Computed values

Calculations on rhombohedral LaPd₄CuSn₂ (R3̄m, #166) with r²SCAN yield a volume-specific absorption cross-section σ_abs/V of a small sphere in H₂O (400–700 nm) of 27 μm²/μm³ and a volume-specific absorption cross-section σ_abs/V of a small sphere in H₂O (700–1350 nm) of 4.5 μm²/μm³.
With r²SCAN, we obtain for tetragonal RhIr₄Al₅ (P4/mmm, #123) a volume-specific absorption cross-section σ_abs/V of a small sphere in H₂O (400–700 nm) of 16 μm²/μm³ and a volume-specific absorption cross-section σ_abs/V of a small sphere in H₂O (700–1350 nm) of 6.5 μm²/μm³.
With r²SCAN, we obtain for hexagonal Sc₂AuC (P6₃/mmc, #194) a volume-specific absorption cross-section σ_abs/V of a small sphere in H₂O (400–700 nm) of 12 μm²/μm³ and a volume-specific absorption cross-section σ_abs/V of a small sphere in H₂O (700–1350 nm) of 7.4 μm²/μm³.
With r2SCAN+U, we obtain for trigonal PuCm₂O₆ (P3̄m1, #164) a volume-specific absorption cross-section σ_abs/V of a small sphere in H₂O (400–700 nm) of 12 μm²/μm³ and a volume-specific absorption cross-section σ_abs/V of a small sphere in H₂O (700–1350 nm) of 4.1 μm²/μm³.
Calculations on cubic Ba₃GaO (Pm3̄m, #221) with r2SCAN+rVV10 yield a volume-specific absorption cross-section σ_abs/V of a small sphere in H₂O (400–700 nm) of 27 μm²/μm³ and a volume-specific absorption cross-section σ_abs/V of a small sphere in H₂O (700–1350 nm) of 12 μm²/μm³.
With r²SCAN, we obtain for La3Ag4Ga2 (C2/m) a volume-specific absorption cross-section σ_abs/V of a small sphere in H₂O (400–700 nm) of 29 μm²/μm³ and a volume-specific absorption cross-section σ_abs/V of a small sphere in H₂O (700–1350 nm) of 5.6 μm²/μm³.
With r²SCAN, we obtain for Ba3SrPd8 (R3m) a volume-specific absorption cross-section σ_abs/V of a small sphere in H₂O (400–700 nm) of 15 μm²/μm³ and a volume-specific absorption cross-section σ_abs/V of a small sphere in H₂O (700–1350 nm) of 3.7 μm²/μm³.
With r²SCAN, we obtain for orthorhombic PdAsS (Pca2₁, #29) a volume-specific absorption cross-section σ_abs/V of a small sphere in H₂O (400–700 nm) of 14 μm²/μm³ and a volume-specific absorption cross-section σ_abs/V of a small sphere in H₂O (700–1350 nm) of 6.6 μm²/μm³.